Computed values

Compound	Space group	Method	Result
O₁₁V₂W₂	R-3m	r²SCAN+U	computed least direct gap 1.97 eV
Ag₄Br₈Li₂Pb	P-3m1	HSE06	computed least direct gap 3.11 eV
GaNbO₁₂SbScTi₂	Cm	HSE06	computed least direct gap 4.04 eV
KSbSe₂	C2/c	r2SCAN	computed least direct gap 1.61 eV
LaBi3Sn3Se3S9	R3c	HSE06	computed least direct gap 2.28 eV
BiLaO₄	C2/c	HSE06	computed least direct gap 2.47 eV
B₂K₂S₅	Aea2	HSE06	computed least direct gap 3.77 eV; density 1.43 g/cm³; energy above competing phases 6 meV/atom
Al₂SnTe	I-42d	HSE06+D3	computed least direct gap 1.67 eV; density 4.30 g/cm³; energy above competing phases 109 meV/atom